Computed values

Formula  Symmetry  Functional  Result
monoclinic RbCO2N4  C2/c  r2SCAN meta-GGA  average Bader volume of Rb 27.2 Å³; average Bader volume of C 5.2 Å³; average Bader volume of O 15.7 Å³; average Bader volume of N 12.1 Å³
tetragonal RuPd2Pt9  P4/mmm  r2SCAN meta-GGA  average Bader volume of Ru 13.0 Å³; average Bader volume of Pd 13.6 Å³; average Bader volume of Pt 15.7 Å³
SrCaPdAl  R3m  r2SCAN+rVV10  average Bader volume of Sr 30.8 Å³; average Bader volume of Ca 31.0 Å³; average Bader volume of Pd 41.8 Å³; average Bader volume of Al 22.8 Å³
W3Co3N  Fd-3m  r2SCAN meta-GGA  average Bader volume of W 14.2 Å³; average Bader volume of Co 10.7 Å³; average Bader volume of N 8.6 Å³
orthorhombic TiV2Mo2  Cmcm  r2SCAN meta-GGA  average Bader volume of Ti 10.3 Å³; average Bader volume of V 12.3 Å³; average Bader volume of Mo 19.4 Å³
cubic Cs2SrPbCl6  Fm-3m  r2SCAN+rVV10  average Bader volume of Cs 43.7 Å³; average Bader volume of Sr 17.7 Å³; average Bader volume of Pb 22.7 Å³; average Bader volume of Cl 37.5 Å³
monoclinic Cs2SrPaSe4  P2/m  r2SCAN+rVV10  average Bader volume of Cs 39.0 Å³; average Bader volume of Sr 19.6 Å³; average Bader volume of Pa 22.2 Å³; average Bader volume of Se 40.0 Å³
orthorhombic SrIrCu3  Cmcm  r2SCAN meta-GGA  average Bader volume of Sr 17.5 Å³; average Bader volume of Ir 20.9 Å³; average Bader volume of Cu 15.6 Å³
tetragonal Ca2NiPt3Ge4  P-4m2  r2SCAN meta-GGA  average Bader volume of Ca 13.5 Å³; average Bader volume of Ni 15.2 Å³; average Bader volume of Pt 24.6 Å³; average Bader volume of Ge 16.6 Å³
monoclinic BaGa2As2  P2/m  r2SCAN+rVV10  average Bader volume of Ba 27.5 Å³; average Bader volume of Ga 19.1 Å³; average Bader volume of As 31.2 Å³
rhombohedral MgPd4Ga3  R-3m  r2SCAN meta-GGA  average Bader volume of Mg 5.3 Å³; average Bader volume of Pd 18.5 Å³; average Bader volume of Ga 12.8 Å³
monoclinic Rb3FeS3  P2_1/c  r2SCAN+rVV10  average Bader volume of Rb 28.5 Å³; average Bader volume of Fe 11.9 Å³; average Bader volume of S 36.5 Å³
monoclinic C22H42Cl4N4Pd  C2/m  r2SCAN+rVV10  average Bader volume of N 10.9 Å³; average Bader volume of H 6.4 Å³; average Bader volume of Pd 21.9 Å³; average Bader volume of C 8.9 Å³; average Bader volume of Cl 31.6 Å³
Mg2Co5GaB2  P4/mbm  r2SCAN meta-GGA  average Bader volume of Mg 4.9 Å³; average Bader volume of Co 13.3 Å³; average Bader volume of Ga 12.8 Å³; average Bader volume of B 8.2 Å³
monoclinic Ca3PdGa3  C2/m  r2SCAN meta-GGA  average Bader volume of Ca 15.6 Å³; average Bader volume of Pd 26.9 Å³; average Bader volume of Ga 30.8 Å³
monoclinic C8H2CrN2O5  C2/c  r2SCAN+rVV10  average Bader volume of Cr 7.9 Å³; average Bader volume of C 11.1 Å³; average Bader volume of O 19.6 Å³; average Bader volume of N 16.8 Å³; average Bader volume of H 5.2 Å³